Calculated properties

Q: What does r²SCAN give for Fe7Ni2 in P-31m?
A: The elastic modulus C44 is 19.65 GPa and the maximum site-projected spin moment is 2.960 Bohr magnetons.

Task: estimate the GLLB-SC result for As3Be2GePSn in No. 1.
Answer: direction-averaged hole mass m_h (harmonic mean) 0.206 m₀

Q: What does rev-vdW-DF2 give for Hf3Se5Te in No. 146?
A: The E_f is -1.25 eV atom⁻¹.

Q: What does PBEsol give for As2GaInORb2 in No. 8?
A: The electron effective mass m* is 0.14 m₀.

Q: What does r²SCAN give for Ag2CoSn4 in No. 12?
A: The Debye temperature derived from elastic moduli is 260.2 K.

Q: What does r²SCAN give for Co4PdPt in No. 156 (lattice parameters set to FeCo4Pd values)?
A: The density of states N(E) averaged over approximately E_F ± 0.2 eV is 0.645 states/eV per atom, the spin polarisation near the Fermi level is -55.54 % and the maximum site-projected spin moment is 1.965 Bohr magnetons.

Task: estimate the PBEsol result for C7Ge5 in No. 8.
Answer: cell volume per atom 11.1 Å3/atom

Q: What does LDA give for CsF6In2K in No. 146 (+2.4% (10-10) biaxial strain) (remark: doubtful)?
A: The direction-averaged hole mass m_h (harmonic mean) is 1.619 m₀.